DFT results

An Er dopant on a Si site in 3C-carborundum (charge -1) was studied in r²SCAN, where its d_Er–C (4 nearest C) equals 2.19 Å and its Er–C bond-stretching force constant (4 nearest C neighbours) equals 13.0 eV/Å².